[r2SCAN meta-GGA] La2NiPtO6 in P21/c, (011) surface: valence band maximum below the vacuum level = 4.27 eV
[DFT (PBEsol)] 2H-CuAlO2 in No. 194, (10-10)-oriented surface: valence band maximum below the vacuum level = 4.90 eV
[r2SCAN+U+rVV10] Na2Mn(SO4)2 in No. 15, (111)-oriented surface: valence band maximum below the vacuum level = 5.25 eV
[r2SCAN meta-GGA] BaLu2O4 in No. 63, (130)-oriented surface: valence band maximum below the vacuum level = 4.08 eV
[r2SCAN meta-GGA] SrAu2P4 in No. 70, (001)-oriented surface: valence band maximum below the vacuum level = 2.60 eV
[r2SCAN meta-GGA] Sc3AlO6 in No. 148, (21-31)-oriented surface: valence band maximum below the vacuum level = 6.06 eV
[r2SCAN+D4] SbAsS3 in No. 62, (001)-oriented surface: valence band maximum below the vacuum level = 5.70 eV
[r2SCAN meta-GGA] LiCu8Al27As18Se18 in No. 115, (001)-oriented surface: valence band maximum below the vacuum level = 5.22 eV
[r2SCAN meta-GGA] PbB2Se4 in No. 14, (100)-oriented surface: valence band maximum below the vacuum level = 4.47 eV
[r2SCAN meta-GGA] ScIn(PO4)2 in No. 12, (11-2)-oriented surface: valence band maximum below the vacuum level = 7.80 eV
[r2SCAN meta-GGA] CuMg2InS4 in Pmn21, (110) surface: valence band maximum below the vacuum level = 5.35 eV
[r2SCAN meta-GGA] CuScS2 in No. 62, (100)-oriented surface: valence band maximum below the vacuum level = 5.94 eV